With r2SCAN meta-GGA, we obtain for Sr4Zn2AlSi5 (P-6m2, #187) a bulk modulus of 54 GPa.